Calculations on Sr2CO4 (Pnma) with HSE yield a theoretical smallest direct gap of 7.16 eV.

With r2SCAN+rVV10, we obtain for RuAlSb (Cmce, #64) a ΔEf of -0.23 eV per atom.

With r2SCAN+rVV10, we obtain for Pt4CuAg3 (P2/m, #10) a bulk modulus of 201 GPa.

Calculations on Lu3TiV7PO24 (P1) with HSE yield a net spin moment of 0.00 μB/atom.

Calculations on Mn2Fe21B6 (Fm-3m, #225) with r²SCAN yield a shear elastic modulus of 82 GPa and an elastic modulus (E) of 210 GPa.

With PBE0, we obtain for Tl11CuPa4F32 (Cm) a signed distance to the hull of all other phases (positive above) of 18 meV per atom.

Calculations on Sc2NbSi2 (P4/mbm, #127) with r²SCAN yield a shear elastic modulus of 87 GPa and an elastic modulus (E) of 209 GPa.

With r²SCAN, we obtain for Tm6ZnSb2 (P-62m, #189) (remark: 4f moments left out) a net spin moment of 0.59 μB/atom.

Calculations on Cs2AuTl2In4 (I4/mmm, #139) with r2SCAN+rVV10 yield a shear elastic modulus of 10 GPa and an elastic modulus (E) of 25 GPa.

Calculations on Cu2BeSiSe2S2 (Pc) with HSE yield a ΔEf of -0.66 eV per atom.

With r2SCAN+rVV10, we obtain for Y4Si9 (P-6) a ΔEf of -0.55 eV per atom.

With r2SCAN+rVV10, we obtain for the (001) facet of Sc5Te4Se4 (C2/m, #12) a specific surface energy of 0.27 J/m2.